DFT results

Within harmonic transition-state theory on rev-vdW-DF2, the dissociation of adsorbed HCOOH into adsorbed HCOO and H on C2H5-precovered Ru(10-15) (5.9 C2H5 per nm²) (periodic surface cell of 1.35 square nanometres) (remark: this method missed its lab check on clean surfaces' barriers; the layer has a lower arrangement that the search missed; the layer rearranges into a higher form than its reference, and a lower one may exist; the search may have missed a lower arrangement of the layer; any barrier to entering the layer is left out) is found to have a log10 of the reaction probability per collision from the gas (300 °C, if the layer doesn't block it) of -0.7.